First-principles data

According to GGA-PBEsol, hexagonal Pd₃Ni₃GeSi₂ (space group P6̄) has a unit cell dimension a of 6.150 Å and a lattice parameter c of 3.462 Å. According to DFT-LDA, the tetragonal GaAl₂As₃ (100) surface (space group I4̄m2) (8.0 Å thick layer) (remark: doubtful: it includes the strain energy of another functional's geometry) has a specific surface energy of 0.88 J m-2. According to GGA-PBE, the tetragonal LaFeSi (100) surface (space group P4/nmm) (10.1 Å thick layer) (remark: doubtful) has an average DOS within approximately ±0.2 eV of the Fermi level of 1.173 states/eV per atom. At the GGA-PBE level, tetragonal TiNbRu₂ (space group P4/mmm) (remark: doubtful: it includes the strain energy of another functional's geometry) shows a ΔE_f of -0.46 eV/atom. At the RPBE level, a freestanding sheet of litharge (PbO) (3-layer slab) shows an E_vac − E_VBM of 4.05 eV. At the GGA-PBEsol level, a neutral C vacancy (V(C)) in cubic La₃InC (space group Pm3̄m) (calculated in a cell of 40 atoms) shows a mean radial shift ⟨Δr⟩ of the defect's first neighbours (negative if inward) of 0.119 Å and a largest atomic shift in the host crystal of 0.119 Å. According to BLYP, the rhombohedral ordered Ga₀.₅Al₀.₅As (112̄0) surface (space group R3m) (4.0 Å thick layer) has an E_vac − E_VBM of 5.09 eV. According to rev-vdW-DF2, a neutral W antisite on the Mo site (W(Mo)) in trigonal WMoSe₂Te₂ (space group P3m1) (calculated in a cell of 24 atoms) has a mean radial shift ⟨Δr⟩ of the defect's first neighbours (negative if inward) of 0.002 Å and a largest atomic shift in the host crystal of 0.007 Å. At the GGA-PBE level, the tetragonal BeZnO₂ (110) surface (space group I4̄2d) (7.6 Å thick layer) shows an E_vac − E_VBM of 6.23 eV. At the HSE06@PBE level, a (110)-oriented film of Si₂N₂O (thickness of about 14 Å, with substitution of the outermost N by As) shows an E_vac − E_VBM of 5.96 eV. According to r²SCAN, cubic ordered InAs₀.₇₅Sb₀.₂₅ (space group P4̄3m) has a mass density of 5.544 g/cm^3, an average nearest-neighbour interatomic distance of 2.682 Å, a unit cell dimension a of 6.226 Å and a mean separation ⟨d⟩ between arsenic and its 4 closest neighbors of 2.668 Å. According to PET-MAD-S 1.6 (machine-learned potential), the AlAs (110) surface (16.2 Å thick layer) has a specific surface energy of 0.83 J m-2. At the GGA-PBE level, the hexagonal IrAl₃ (112̄0) surface (space group P6₃/mmc) (8.6 Å thick layer) shows an average nearest-neighbour interatomic distance of 2.504 Å, a film thickness measured between the outermost atomic centers of 6.700 Å and a minimum interatomic distance of 2.399 Å. According to r²SCAN, Fe substituting for W (site 1 of 4) in W4SeTe7 (space group Pm) (1 in 8) has a theoretical E_LUMO − E_HOMO of 0.074 eV. At the DFT-LDA level, the half-Heusler TiPtGe (110) surface (space group F4̄3m) (8.3 Å thick layer) shows an E_vac − E_VBM of 4.48 eV. According to GGA-PBEsol, monoclinic AlBSbAs (space group Pm) has a B₂SbAs–Al₂SbAs mixing energy (R3m endmembers as reference) of 194.4 meV atom⁻¹.